Simulation summary

Q: What does r2SCAN molecular dynamics give for a struck Ga lattice atom in GaSb [F-43m] (primary knock-on atom with 4 bonds to Sb, given 8.29 eV of kinetic energy roughly 3° from [110], 38° from head-on with a bonded neighbor, aimed 0.2 Å wide of the Ga atom 4.3 Å ahead, one 144-atom simulation at 0 K)?
A: The primary knock-on atom (PKA) kinetic energy E_k at a simulation time of 653.85 fs is 0.06 eV and the primary knock-on atom (PKA) kinetic energy E_k at a simulation time of 976.35 fs is 0.07 eV.